{"compound": "the reaction Rh(cod)(Cp)* + O* → Rh(cod)* + cyclo[CH(O)CHCHCHCH]* on Rh(111)", "system": "cod: 1,5-cyclooctadiene", "method": "harmonic transition-state theory on rev-vdW-DF2", "remark": "this method missed its lab check on barriers; only an estimate, as no saddle converged", "log10 of the forward reaction rate per site in s⁻¹ at unit coverages and 200 °C": 2.2, "log10 of the forward reaction rate per site in s⁻¹ at unit coverages and 300 °C": 4.1, "log10 of the forward reaction rate per site in s⁻¹ at unit coverages and 400 °C": 5.4, "300 °C reverse rate constant per site at unit coverages, log10(k/s⁻¹)": -4.8}
{"compound": "MgCp2 adsorbed on hydroxylated monoclinic ZrO2(-111), with 4.5 bridging OH per nm²", "system": "coverage 0.75 × 10¹⁴ cm⁻², molecular state", "method": "r2SCAN+rVV10", "remark": "partly dissociated, with a bond stretched by over 18%; a bond of the surface opens", "distortion energy of the surface on adsorption [eV]": 0.84, "adsorbate deformation energy [eV]": 2.06, "adsorbate-surface interaction energy relative to the deformed fragments [eV]": -4.57, "nonlocal correlation contribution to the adsorption energy (dispersion) [eV]": -0.65}